Simulation summary

amorphous 1:1:4 indium-gallium-zinc oxide, O atom (neighbours Ga at 1.88 Å (which has 4 O), Zn at 2.00 Å (4 O), In at 2.21 Å (6 O), Zn at 2.35 Å (4 O)), quenched structure 6, no defects, broadening of 1 eV, energy axis shifted so the ZnO peak matches experiment; LAK with a full core hole on r2SCAN geometries (remark: such values missed their lab check; a learned potential made the glass); O K-edge absorption onset at a cross section of 0.25 Mb: 532.09 eV; E_centroid (O K-edge XAS, 528–548 eV): 538.46 eV; E_peak (O K-edge XAS, peak 1 of 3): 533.8 eV; energy of the 2nd of 3 maxima in the oxygen K-edge X-ray absorption spectrum: 538.2 eV; energy position of peak 3 of 3 in the O K-edge absorption spectrum: 544.5 eV
amorphous 1:1:2 indium-gallium-zinc oxide, O atom (neighbours Ga at 1.87 Å (which has 4 O), Zn at 2.00 Å (4 O), In at 2.04 Å (4 O); 2.48 Å from the defect) at an O vacancy (charge +2; the missing O was bonded to 1 In, 1 Ga and 1 Zn; nearest metals In at 2.2 Å, Ga at 2.3 Å, Zn at 2.4 Å, Zn at 3.2 Å and Zn at 3.3 Å), spectral broadening 1 eV, measured ZnO peak used as the energy calibration standard; LAK with a full core hole on r2SCAN geometries (remark: such values missed their lab check; a learned potential made the glass); O K-edge absorption onset at a cross section of 0.25 Mb: 530.37 eV; E_centroid (O K-edge XAS, 528–548 eV): 538.30 eV; E_peak (O K-edge XAS, peak 1 of 3): 530.8 eV; energy of the 2nd of 3 maxima in the oxygen K-edge X-ray absorption spectrum: 535.3 eV; energy position of peak 3 of 3 in the O K-edge absorption spectrum: 546.2 eV
amorphous 3:1:1 indium-gallium-zinc oxide, O atom (neighbours Zn at 2.06 Å (which has 4 O), In at 2.14 Å (6 O), In at 2.20 Å (5 O), In at 2.22 Å (5 O); 2.68 Å from the defect) at an O vacancy (charge +2; the missing O was bonded to 2 In and 2 Zn; nearest metals Zn at 2.2 Å, In at 2.5 Å, Zn at 2.6 Å, In at 2.7 Å and Zn at 3.6 Å), spectral broadening 1 eV, measured ZnO peak used as the energy calibration standard; r2SCAN with a full core hole (remark: such values missed their lab check; a learned potential made the glass); O K-edge absorption onset at a cross section of 0.25 Mb: 531.63 eV; E_centroid (O K-edge XAS, 528–548 eV): 537.94 eV; E_peak (O K-edge XAS, peak 1 of 2): 533.7 eV; energy of the 2nd of 2 maxima in the oxygen K-edge X-ray absorption spectrum: 539.1 eV
amorphous 2:1:1 indium-gallium-zinc oxide, O atom (neighbours Ga at 1.85 Å (which has 4 O), Ga at 1.95 Å (4 O), In at 2.19 Å (6 O), Zn at 2.29 Å (4 O)), quenched structure 8, no defects, broadening of 1 eV, energy axis shifted so the ZnO peak matches experiment; r2SCAN with a full core hole (remark: such values missed their lab check; a learned potential made the glass); O K-edge absorption onset at a cross section of 0.25 Mb: 532.64 eV; E_centroid (O K-edge XAS, 528–548 eV): 538.64 eV; E_peak (O K-edge XAS, peak 1 of 2): 534.3 eV; energy of the 2nd of 2 maxima in the oxygen K-edge X-ray absorption spectrum: 540.0 eV